| Crystal | Symmetry | Case | expt. | Method | Result |
|---|---|---|---|---|---|
| Cu5Rh7 | No. 156 | - | - | r²SCAN | D(E) averaged from about 0.4 eV below to about 0.4 eV above EF 1.197 states/eV per atom |
| K3MgZn2As3O12 | No. 5 | - | - | HSE06 | computed band-gap energy 5.19 eV |
| ZnRhSi2 | No. 59 | - | - | HSE06 | D(E) averaged from about 0.2 eV below to about 0.2 eV above EF 0.246 states/eV per atom |
| HfGa2F8 | No. 12 | - | - | rSCAN | computed smallest valence-to-conduction band gap at the same k-point 4.598 eV |
| La8As2Te4SeS | No. 12 | - | - | r²SCAN | D(E) averaged from about 0.4 eV below to about 0.4 eV above EF 0.475 states/eV per atom; Voigt–Reuss–Hill shear modulus 34.88 GPa; E_VRH 88.54 GPa; Poisson's ratio from the Hill-averaged bulk and shear moduli 0.270; speed of sound (longitudinal, polycrystalline) 4.203 km/s; transverse elastic wave velocity in the polycrystal 2.361 km/s |
| LaMnSb2 | No. 129 | - | - | PBEsol | V/N 24.7 Å^3/atom |
| CdZn5S6 | R3 | +4.5% uniaxial strain along [11-20] | - | WC | me* 0.16 m₀ |
| Ca2Co3Cd | R-3m | - | - | HSEsol | magnetization M 0.84 μ_B/atom |
| rock-salt TiO | - | - | formation enthalpy -519.7 kJ/mol (cubic, 298 K) | PBEsol | formation energy from the elements -2.43 eV/atom |
| RbMnSb | No. 129 | at the lattice parameters of RbMnBi | - | LDA | magnetization M 0.00 μ_B/atom |
| ZnHg3STe3 | No. 25 | - | - | r²SCAN | formation energy from the elements -0.28 eV/atom |
| B2 TiRu | Pm-3m | - | - | SCAN | D(E) averaged from about 0.2 eV below to about 0.2 eV above EF 0.220 states/eV per atom; average band velocity magnitude at EF 7.113 10⁵ m/s |